Crystal	Case	Theory	Remark	Result
non-crystalline SiO2 with 4.1 surface OH groups per square nanometer	reaction O-H* + MoCl5 → O-MoCl4* + HCl at a full inhibitor layer of trimethoxy(propyl)silane (bound by Si(nPr)(OMe)3 + H* → SiC5H13O2* + CH4O; 2.8 per nm²), less one molecule per cell,, supercell area of 1.45 nm²	HSE06-D3(BJ)//r2SCAN+rVV10	not checked against measurements; one patch of a glass that a learned potential made; the slab has a lower form	ETS relative to the separated reactants -0.16 eV; Ea from the adsorbed state 1.06 eV; ETS(inhibited) − ETS(uninhibited), each at its best site 0.35 eV; reaction energy with the products still adsorbed, referenced to the separated reactants -0.40 eV; ΔE, separated reactants → separated products -0.14 eV
adsorbate-free Ru (0001) facet	Cl atom (in ClSi; bonded to Si) of reacted SiCl2 (split into ClSi (on Ru) and Cl (on Ru)), at a coverage of 0.99/nm²	r2SCAN+rVV10	other products may be lower	Cl–Si bond length 2.04 angstrom; vertical offset Δz from the highest non-H atom of the pre-adsorption surface 3.8 angstrom